Computed values

## TiHfCN [R3m], +1.2% axial strain in the [0001] direction
GGA-PBE results
atomic volume: 11.1 Å³ per atom